DFT results

compound & space group & system & theory & remark & ionization potential [eV] \\
\hline
As$_{4}$Ga$_{3}$In$_{3}$Sb$_{2}$ & No. 8 & (010) surface, 12.8 Å film & r²SCAN & - & 4.8 \\
Al2TeSe & - & sheet & GGA-PBEsol & doubtful & 5.2 \\
AlOCl & Pmmn & sheet, 3 layers & r²SCAN & - & 8.2 \\
B$_{2}$InN$_{3}$ & No. 167 & sheet, 1 layer & DFT-LDA & - & 5.6 \\